Relaxed structures from a DFT study of CH2 adsorbed on Ir(211) precovered with 8.2 CH3 per nm²

They can include metastable forms and reference structures, such as a clean host or a free molecule. Learned potentials proposed many of the starting structures, and made any amorphous part.

A slab (C10H29Ir72), relaxed in rev-vdW-DF2 with the first 36 atoms held:
111
Lattice="10.5678 0 0 -2.1136 10.3543 0 0 0 25" pbc="T T F"
Ir 9.511 0.863 6
Ir 7.397 2.589 6
Ir 5.284 4.314 6
Ir 3.17 6.04 6
Ir 1.057 7.766 6
Ir -1.057 9.492 6
Ir 3.523 0 6.788
Ir 1.409 1.726 6.788
Ir -0.705 3.451 6.788
Ir 7.75 5.177 6.788
Ir 5.636 6.903 6.788
Ir 3.523 8.629 6.788
Ir 5.988 0.863 7.575
Ir 3.875 2.589 7.575
Ir 1.761 4.314 7.575
Ir -0.352 6.04 7.575
Ir 8.102 7.766 7.575
Ir 5.988 9.492 7.575
Ir 0 0 8.363
Ir 8.454 1.726 8.363
Ir 6.341 3.451 8.363
Ir 4.227 5.177 8.363
Ir 2.114 6.903 8.363
Ir 0 8.629 8.363
Ir 2.466 0.863 9.151
Ir 0.352 2.589 9.151
Ir 8.806 4.314 9.151
Ir 6.693 6.04 9.151
Ir 4.579 7.766 9.151
Ir 2.466 9.492 9.151
Ir 7.045 0 9.938
Ir 4.932 1.726 9.938
Ir 2.818 3.451 9.938
Ir 0.705 5.177 9.938
Ir -1.409 6.903 9.938
Ir 7.045 8.629 9.938
Ir 9.498 0.85 10.713
Ir 7.392 2.579 10.719
Ir 5.284 4.306 10.7
Ir 3.162 6.029 10.705
Ir 1.052 7.765 10.708
Ir -1.055 9.491 10.712
Ir 1.385 1.702 11.521
Ir 9.844 3.422 11.521
Ir 7.738 5.153 11.513
Ir 5.637 6.883 11.477
Ir 3.501 8.617 11.491
Ir 1.397 10.339 11.514
Ir 5.983 0.878 12.286
Ir 3.85 2.588 12.29
Ir 1.748 4.308 12.26
Ir -0.349 6.027 12.276
Ir 8.114 7.779 12.253
Ir 6.005 9.503 12.262
Ir 8.446 1.705 13.103
Ir 6.311 3.435 13.079
Ir 4.233 5.194 13.055
Ir 2.12 6.898 13.086
Ir -0.007 8.608 13.064
Ir 8.443 10.35 13.098
Ir 4.615 7.79 13.753
Ir 2.46 0.806 13.875
Ir 0.35 2.595 13.901
Ir 8.747 4.263 13.866
Ir 6.655 6.052 13.888
Ir 2.53 9.479 13.898
Ir 2.836 3.487 14.505
Ir 9.148 6.809 14.537
Ir 4.868 1.724 14.593
Ir 7.067 8.576 14.572
Ir 4.963 10.351 14.576
Ir 0.76 5.241 14.684
H 7.002 3.637 15.823
C 8.091 3.682 15.787
H 0.131 9.269 15.822
C -0.123 10.33 15.773
H 0.917 0.071 15.93
H 5.36 4.823 15.899
C 5.88 5.788 15.857
C 2.546 8.764 15.903
C 0.226 2.378 16.007
H 8.48 2.69 15.997
H 1.794 7.972 15.965
C -0.281 6.332 16.127
H 5.162 6.579 16.126
H 10.131 1.527 16.205
H 3.047 4.142 16.224
C 2.148 4.908 16.243
H 3.516 8.332 16.197
H 1.211 2.181 16.442
H 2.692 5.842 16.446
H 2.546 0.526 16.544
H -0.186 3.278 16.472
H 8.45 4.401 16.536
C 7.482 0.438 16.569
H 6.712 5.814 16.571
H 0.283 7.136 16.625
C 7.433 8.467 16.634
H 2.301 9.582 16.589
C 4.704 1.997 16.668
H 8.553 0.417 16.788
H 7.08 1.415 16.844
H -0.768 5.685 16.878
H 8.034 7.6 16.941
H 3.684 2.227 17.005
H 5.371 2.808 17.003
H 7.949 9.378 16.97
H 5.016 1.059 17.148
H 1.606 4.559 17.134
H 6.447 8.4 17.118
H 4.868 10.007 17.163

A slab (C10H29Ir72), relaxed in rev-vdW-DF2 with the first 36 atoms held:
111
Lattice="10.5678 0 0 -2.1136 10.3543 0 0 0 25" pbc="T T F"
Ir 9.511 0.863 6
Ir 7.397 2.589 6
Ir 5.284 4.314 6
Ir 3.17 6.04 6
Ir 1.057 7.766 6
Ir -1.057 9.492 6
Ir 3.523 0 6.788
Ir 1.409 1.726 6.788
Ir -0.705 3.451 6.788
Ir 7.75 5.177 6.788
Ir 5.636 6.903 6.788
Ir 3.523 8.629 6.788
Ir 5.988 0.863 7.575
Ir 3.875 2.589 7.575
Ir 1.761 4.314 7.575
Ir -0.352 6.04 7.575
Ir 8.102 7.766 7.575
Ir 5.988 9.492 7.575
Ir 0 0 8.363
Ir 8.454 1.726 8.363
Ir 6.341 3.451 8.363
Ir 4.227 5.177 8.363
Ir 2.114 6.903 8.363
Ir 0 8.629 8.363
Ir 2.466 0.863 9.151
Ir 0.352 2.589 9.151
Ir 8.806 4.314 9.151
Ir 6.693 6.04 9.151
Ir 4.579 7.766 9.151
Ir 2.466 9.492 9.151
Ir 7.045 0 9.938
Ir 4.932 1.726 9.938
Ir 2.818 3.451 9.938
Ir 0.705 5.177 9.938
Ir -1.409 6.903 9.938
Ir 7.045 8.629 9.938
Ir 9.506 0.857 10.699
Ir 7.377 2.567 10.719
Ir 5.268 4.295 10.722
Ir 3.176 6.032 10.707
Ir 1.047 7.745 10.705
Ir -1.073 9.474 10.706
Ir 1.386 1.714 11.481
Ir 9.852 3.43 11.475
Ir 7.712 5.151 11.498
Ir 5.619 6.876 11.517
Ir 3.527 8.602 11.483
Ir 1.398 10.341 11.457
Ir 6.001 0.858 12.28
Ir 3.866 2.603 12.283
Ir 1.773 4.324 12.283
Ir -0.346 6.053 12.277
Ir 8.091 7.77 12.284
Ir 5.99 9.495 12.281
Ir 8.456 1.712 13.088
Ir 4.224 5.173 13.095
Ir 2.114 6.879 13.09
Ir 0.019 8.646 13.07
Ir 8.432 10.34 13.093
Ir 6.37 3.48 13.255
Ir 2.438 0.844 13.748
Ir 8.849 4.293 13.745
Ir 2.455 9.466 13.75
Ir 0.35 2.555 13.897
Ir 6.762 6.064 13.894
Ir 4.556 7.766 13.902
Ir 4.84 1.631 14.557
Ir 2.774 3.421 14.568
Ir 0.624 5.122 14.597
Ir -1.329 7.014 14.563
Ir 7.044 8.647 14.601
Ir 4.873 10.318 14.574
C 6.085 3.09 15.265
H 6.991 2.752 15.777
H 5.595 3.908 15.795
H 10.244 0.881 15.872
C -0.022 1.933 15.887
C 7.32 5.709 15.915
H 2.921 6.992 15.899
C 3.974 7.303 15.89
H 0.747 8.07 15.983
H 7.558 4.659 16.12
C -0.345 8.096 16.097
H -0.682 9.14 16.115
H 9.743 2.55 16.314
H 8.213 6.282 16.277
H 4.591 6.479 16.268
C 4.179 0.991 16.501
H 0.886 2.037 16.496
C 3.16 3.958 16.544
H 4.09 8.184 16.534
C 7.268 0.496 16.573
H 3.083 0.953 16.564
H 6.497 6.058 16.556
H 8.284 0.882 16.711
H 2.885 4.995 16.748
C 0.337 5.093 16.671
C 7.175 8.69 16.687
H 2.457 10.34 16.705
H 4.209 3.806 16.818
H 6.55 1.241 16.918
H -0.716 5.22 16.955
H -0.619 7.599 17.04
H 7.403 9.706 17.034
H 0.686 4.138 17.072
H 0.925 5.912 17.114
H 7.951 8.025 17.071
H 6.209 8.374 17.104
H 2.544 3.287 17.166
H 5.025 9.942 17.177
H 4.553 1.692 17.259

A slab (C10H29Ir72), relaxed in rev-vdW-DF2 with the first 36 atoms held:
111
Lattice="10.5678 0 0 -2.1136 10.3543 0 0 0 25" pbc="T T F"
Ir 9.511 0.863 6
Ir 7.397 2.589 6
Ir 5.284 4.314 6
Ir 3.17 6.04 6
Ir 1.057 7.766 6
Ir -1.057 9.492 6
Ir 3.523 0 6.788
Ir 1.409 1.726 6.788
Ir -0.705 3.451 6.788
Ir 7.75 5.177 6.788
Ir 5.636 6.903 6.788
Ir 3.523 8.629 6.788
Ir 5.988 0.863 7.575
Ir 3.875 2.589 7.575
Ir 1.761 4.314 7.575
Ir -0.352 6.04 7.575
Ir 8.102 7.766 7.575
Ir 5.988 9.492 7.575
Ir 0 0 8.363
Ir 8.454 1.726 8.363
Ir 6.341 3.451 8.363
Ir 4.227 5.177 8.363
Ir 2.114 6.903 8.363
Ir 0 8.629 8.363
Ir 2.466 0.863 9.151
Ir 0.352 2.589 9.151
Ir 8.806 4.314 9.151
Ir 6.693 6.04 9.151
Ir 4.579 7.766 9.151
Ir 2.466 9.492 9.151
Ir 7.045 0 9.938
Ir 4.932 1.726 9.938
Ir 2.818 3.451 9.938
Ir 0.705 5.177 9.938
Ir -1.409 6.903 9.938
Ir 7.045 8.629 9.938
Ir 9.508 0.857 10.692
Ir 7.391 2.575 10.703
Ir 5.264 4.29 10.707
Ir 3.159 6.033 10.7
Ir 1.046 7.741 10.709
Ir -1.07 9.475 10.707
Ir 1.409 1.721 11.488
Ir 9.858 3.426 11.48
Ir 7.723 5.151 11.46
Ir 5.609 6.892 11.48
Ir 3.503 8.608 11.517
Ir 1.411 10.333 11.491
Ir 5.987 0.859 12.29
Ir 3.9 2.584 12.297
Ir 1.761 4.317 12.291
Ir -0.346 6.062 12.291
Ir 8.105 7.795 12.312
Ir 5.984 9.489 12.28
Ir 0.021 8.648 13.049
Ir 0.015 0.028 13.055
Ir 8.45 1.708 13.064
Ir 4.218 5.151 13.07
Ir 2.103 6.87 13.08
Ir 6.377 3.479 13.203
Ir 6.681 6.038 13.738
Ir 2.484 0.87 13.773
Ir 8.842 4.327 13.751
Ir 0.33 2.577 13.9
Ir 4.558 7.674 13.891
Ir 2.456 9.488 13.883
Ir 4.95 10.262 14.54
Ir 5.016 1.732 14.628
Ir 2.773 3.382 14.588
Ir 0.665 5.171 14.577
Ir 7.06 8.623 14.584
Ir 9.046 6.758 14.688
C 6.238 3.292 15.244
H -0.818 8.215 15.727
H -1.445 9.801 15.711
H 7.148 2.977 15.776
H 5.715 4.098 15.781
H 3.803 5.903 15.785
C 4.328 6.865 15.838
H 9.377 1.539 15.853
C -0.255 2.107 15.884
H 1.594 7.968 15.875
C 8.742 8.779 15.876
C 1.855 9.026 15.85
H 0.989 9.633 16.151
H 5.307 6.696 16.311
H 0.531 1.511 16.368
C 5.733 9.663 16.388
H -0.413 3.028 16.461
H 3.744 7.559 16.453
H 6.338 8.696 16.469
H 2.679 9.222 16.545
H 8.604 4.862 16.621
C 0.949 5.74 16.57
C 8.417 5.942 16.552
C 5.138 1.453 16.748
C 2.663 3.191 16.664
H 7.342 6.116 16.704
H 2.015 5.73 16.822
H 0.536 6.723 16.818
H 8.412 0.081 16.927
H 8.455 8.614 16.924
H 4.835 9.351 16.947
H 6.095 1.009 17.04
H 2.811 2.148 16.959
H 1.69 3.519 17.031
H 4.319 0.798 17.058
H 3.452 3.813 17.118
H 0.417 4.991 17.18
H 5.047 2.419 17.256
H 8.98 6.449 17.348

A slab (C10H29Ir72), relaxed in rev-vdW-DF2 with the first 36 atoms held:
111
Lattice="10.5678 0 0 -2.1136 10.3543 0 0 0 25" pbc="T T F"
Ir 9.511 0.863 6
Ir 7.397 2.589 6
Ir 5.284 4.314 6
Ir 3.17 6.04 6
Ir 1.057 7.766 6
Ir -1.057 9.492 6
Ir 3.523 0 6.788
Ir 1.409 1.726 6.788
Ir -0.705 3.451 6.788
Ir 7.75 5.177 6.788
Ir 5.636 6.903 6.788
Ir 3.523 8.629 6.788
Ir 5.988 0.863 7.575
Ir 3.875 2.589 7.575
Ir 1.761 4.314 7.575
Ir -0.352 6.04 7.575
Ir 8.102 7.766 7.575
Ir 5.988 9.492 7.575
Ir 0 0 8.363
Ir 8.454 1.726 8.363
Ir 6.341 3.451 8.363
Ir 4.227 5.177 8.363
Ir 2.114 6.903 8.363
Ir 0 8.629 8.363
Ir 2.466 0.863 9.151
Ir 0.352 2.589 9.151
Ir 8.806 4.314 9.151
Ir 6.693 6.04 9.151
Ir 4.579 7.766 9.151
Ir 2.466 9.492 9.151
Ir 7.045 0 9.938
Ir 4.932 1.726 9.938
Ir 2.818 3.451 9.938
Ir 0.705 5.177 9.938
Ir -1.409 6.903 9.938
Ir 7.045 8.629 9.938
Ir 9.501 0.85 10.71
Ir 7.396 2.597 10.707
Ir 5.286 4.303 10.711
Ir 3.154 6.022 10.714
Ir 1.051 7.748 10.719
Ir -1.066 9.483 10.7
Ir 1.404 1.705 11.476
Ir 9.848 3.445 11.49
Ir 7.739 5.157 11.519
Ir 5.634 6.872 11.474
Ir 3.503 8.616 11.452
Ir 1.386 10.334 11.488
Ir 6.01 0.889 12.261
Ir 3.879 2.593 12.281
Ir 1.773 4.349 12.289
Ir -0.353 6.036 12.299
Ir 8.107 7.757 12.282
Ir 6.002 9.502 12.264
Ir -0.002 0.004 13.093
Ir 8.452 1.72 13.089
Ir 6.329 3.442 13.094
Ir 4.218 5.174 13.091
Ir -0.046 8.613 13.055
Ir 2.095 6.901 13.294
Ir 4.62 7.759 13.733
Ir 0.37 2.574 13.762
Ir 2.475 9.496 13.789
Ir 2.459 0.826 13.882
Ir 8.823 4.262 13.902
Ir 6.645 6.043 13.903
Ir 4.925 1.683 14.542
Ir 7.025 8.647 14.54
Ir 2.759 3.362 14.595
Ir 0.672 5.11 14.597
Ir 9.095 6.854 14.599
Ir 4.865 10.259 14.587
C 2.151 7.977 15.093
H 1.189 8.035 15.613
H 2.957 7.699 15.791
H -0.267 9.46 15.831
C 2.185 0.147 15.864
H 8.557 2.437 15.874
C 8.747 3.519 15.894
H 4.947 5.262 15.859
C 5.907 5.796 15.882
H 9.412 0.314 16.325
H 1.426 0.773 16.347
C 7.494 9.587 16.342
H 3.129 0.196 16.424
C 5.594 2.329 16.401
H 9.686 3.691 16.436
H 7.931 4.028 16.418
H 5.749 6.771 16.367
H 6.676 2.224 16.504
H 6.638 5.229 16.468
H 5.309 3.37 16.579
C 1.171 5.646 16.556
H 8.543 9.416 16.585
C 4.448 9.788 16.594
C 2.662 3.103 16.67
H 2.259 5.693 16.675
C 8.907 6.841 16.682
H 0.742 6.61 16.83
H 4.748 8.757 16.829
H 3.38 9.899 16.821
H 3.146 2.179 16.984
H 1.612 3.07 16.989
H 7.883 7.07 16.997
H 5.098 1.678 17.139
H 9.185 5.854 17.069
H -0.989 7.601 17.114
H 6.861 9.111 17.106
H 7.141 0.128 17.221
H 3.165 3.952 17.157
H 0.764 4.872 17.224

A slab (C10H29Ir72), relaxed in rev-vdW-DF2 with the first 36 atoms held:
111
Lattice="10.5678 0 0 -2.1136 10.3543 0 0 0 25" pbc="T T F"
Ir 9.511 0.863 6
Ir 7.397 2.589 6
Ir 5.284 4.314 6
Ir 3.17 6.04 6
Ir 1.057 7.766 6
Ir -1.057 9.492 6
Ir 3.523 0 6.788
Ir 1.409 1.726 6.788
Ir -0.705 3.451 6.788
Ir 7.75 5.177 6.788
Ir 5.636 6.903 6.788
Ir 3.523 8.629 6.788
Ir 5.988 0.863 7.575
Ir 3.875 2.589 7.575
Ir 1.761 4.314 7.575
Ir -0.352 6.04 7.575
Ir 8.102 7.766 7.575
Ir 5.988 9.492 7.575
Ir 0 0 8.363
Ir 8.454 1.726 8.363
Ir 6.341 3.451 8.363
Ir 4.227 5.177 8.363
Ir 2.114 6.903 8.363
Ir 0 8.629 8.363
Ir 2.466 0.863 9.151
Ir 0.352 2.589 9.151
Ir 8.806 4.314 9.151
Ir 6.693 6.04 9.151
Ir 4.579 7.766 9.151
Ir 2.466 9.492 9.151
Ir 7.045 0 9.938
Ir 4.932 1.726 9.938
Ir 2.818 3.451 9.938
Ir 0.705 5.177 9.938
Ir -1.409 6.903 9.938
Ir 7.045 8.629 9.938
Ir 9.502 0.851 10.712
Ir 7.391 2.58 10.716
Ir 5.281 4.305 10.705
Ir 3.162 6.028 10.708
Ir 1.052 7.768 10.702
Ir -1.054 9.492 10.713
Ir 1.389 1.704 11.523
Ir 9.846 3.422 11.514
Ir 7.734 5.153 11.51
Ir 5.631 6.876 11.478
Ir 3.504 8.619 11.485
Ir 1.396 10.341 11.519
Ir 5.988 0.871 12.284
Ir 3.869 2.587 12.279
Ir 1.772 4.311 12.256
Ir -0.365 6.035 12.257
Ir 8.103 7.777 12.254
Ir 6.005 9.508 12.263
Ir 8.446 1.709 13.094
Ir 6.309 3.432 13.084
Ir 4.221 5.173 13.089
Ir 2.119 6.894 13.081
Ir -0.004 8.607 13.061
Ir 8.443 10.347 13.091
Ir 4.609 7.78 13.751
Ir 2.462 0.828 13.887
Ir 0.371 2.611 13.901
Ir 8.748 4.262 13.861
Ir 6.664 6.052 13.875
Ir 2.523 9.469 13.895
Ir 4.888 1.714 14.595
Ir 2.787 3.509 14.562
Ir 0.647 5.208 14.555
Ir 9.156 6.841 14.56
Ir 7.059 8.579 14.562
Ir 4.956 10.338 14.57
H 7.042 3.537 15.811
C 8.127 3.658 15.785
H 0.092 9.249 15.79
C -0.131 10.32 15.767
H 0.914 0.091 15.931
H 5.58 4.803 15.949
C 6.019 5.8 15.879
H 1.871 7.857 15.922
C 2.544 8.718 15.89
C 0.309 2.429 16.023
H 8.58 2.699 16.014
C -0.208 6.242 16.106
H 10.192 1.599 16.237
H 5.254 6.539 16.16
H 3.541 8.375 16.21
H 2.994 5.635 16.266
H 1.292 2.199 16.445
C 2.982 4.543 16.384
C 7.533 0.448 16.545
H 2.557 0.479 16.547
H -0.06 3.346 16.495
H 8.428 4.409 16.527
H 6.874 5.894 16.558
H 0.391 7.028 16.59
C 7.488 8.506 16.614
H 2.203 9.501 16.574
H 8.611 0.461 16.724
C 4.731 1.85 16.676
H 7.114 1.415 16.827
H 3.93 4.231 16.838
H -0.701 5.597 16.854
H 8.153 7.683 16.911
H 7.949 9.449 16.938
H 3.71 2.069 17.012
H 5.394 2.651 17.044
H 2.151 4.256 17.047
H 5.052 0.897 17.115
H 6.519 8.372 17.119
H 4.965 10.007 17.162

A slab (C9H27Ir72), relaxed in rev-vdW-DF2 with the first 36 atoms held:
108
Lattice="10.5678 0 0 -2.1136 10.3543 0 0 0 25" pbc="T T F"
Ir 9.511 0.863 6
Ir 7.397 2.589 6
Ir 5.284 4.314 6
Ir 3.17 6.04 6
Ir 1.057 7.766 6
Ir -1.057 9.492 6
Ir 3.523 0 6.788
Ir 1.409 1.726 6.788
Ir -0.705 3.451 6.788
Ir 7.75 5.177 6.788
Ir 5.636 6.903 6.788
Ir 3.523 8.629 6.788
Ir 5.988 0.863 7.575
Ir 3.875 2.589 7.575
Ir 1.761 4.314 7.575
Ir -0.352 6.04 7.575
Ir 8.102 7.766 7.575
Ir 5.988 9.492 7.575
Ir 0 0 8.363
Ir 8.454 1.726 8.363
Ir 6.341 3.451 8.363
Ir 4.227 5.177 8.363
Ir 2.114 6.903 8.363
Ir 0 8.629 8.363
Ir 2.466 0.863 9.151
Ir 0.352 2.589 9.151
Ir 8.806 4.314 9.151
Ir 6.693 6.04 9.151
Ir 4.579 7.766 9.151
Ir 2.466 9.492 9.151
Ir 7.045 0 9.938
Ir 4.932 1.726 9.938
Ir 2.818 3.451 9.938
Ir 0.705 5.177 9.938
Ir -1.409 6.903 9.938
Ir 7.045 8.629 9.938
Ir 9.503 0.855 10.712
Ir 7.391 2.579 10.721
Ir 5.283 4.301 10.702
Ir 3.16 6.026 10.701
Ir 1.051 7.767 10.705
Ir -1.055 9.489 10.71
Ir 1.391 1.704 11.518
Ir 9.84 3.423 11.517
Ir 7.735 5.146 11.513
Ir 5.634 6.879 11.472
Ir 3.501 8.615 11.479
Ir 1.4 10.343 11.513
Ir 5.994 0.867 12.288
Ir 3.855 2.586 12.29
Ir 1.74 4.317 12.265
Ir -0.367 6.051 12.285
Ir 8.107 7.753 12.264
Ir 6.005 9.51 12.251
Ir 10.563 0.001 13.084
Ir 8.445 1.708 13.105
Ir 6.31 3.428 13.088
Ir 4.224 5.19 13.061
Ir 2.116 6.898 13.075
Ir 0.01 8.618 13.066
Ir 4.606 7.779 13.74
Ir 2.47 0.817 13.87
Ir 0.345 2.572 13.909
Ir 8.78 4.294 13.871
Ir 6.612 6.014 13.882
Ir 2.519 9.461 13.902
Ir 2.834 3.476 14.514
Ir 9.153 6.873 14.544
Ir 7.063 8.568 14.531
Ir 4.89 1.708 14.591
Ir 0.707 5.165 14.556
Ir 4.977 10.295 14.574
C 2.03 0.035 15.79
C 8.128 3.731 15.807
H 0.147 9.325 15.842
H 7.043 3.775 15.864
H 5.253 4.851 15.904
C 5.84 5.778 15.854
H 1.596 7.978 15.94
C 2.443 8.675 15.882
H 0.963 0.168 15.961
C 0.191 2.358 16.013
H 8.441 2.705 15.993
H 5.185 6.616 16.143
H 3.361 8.126 16.146
H 10.095 1.507 16.215
C 1.977 4.967 16.201
H 2.816 4.143 16.287
C 8.106 8.036 16.28
H 2.537 5.891 16.401
H 8.961 7.209 16.371
H 2.61 0.58 16.546
H 1.174 2.175 16.457
H -0.227 3.259 16.466
C 7.58 0.141 16.596
H 8.571 4.413 16.55
H 6.681 5.728 16.556
H 2.311 9.502 16.59
C 4.89 1.981 16.663
H 8.597 8.906 16.734
H 6.513 10.262 16.831
H 7.365 1.169 16.913
H 3.929 2.364 17.036
H 5.686 2.684 16.957
H 1.336 4.677 17.049
H 7.352 7.598 16.951
H 5.082 1.008 17.137
H 4.815 9.796 17.148
